First-principles data

AuCu4In in F-43m; optB86b-vdW; density of states N(E) averaged over approximately EF ± 0.4 eV: 0.332 states/eV per atom
TiSrP2O8 in No. 15, Cl on the O site (site 4 of 4), 6.25% Cl-doped; PBEsol; total spin magnetic moment of the cell: 1 μB; maximum local spin moment: 0.446 μB
W2GeSi3 in No. 71, (010)-oriented surface, 11.9 Å thick; LDA; work function Φ: 4.55 eV
FeInF3 in No. 221; r2SCAN; a-axis length: 4.152 Å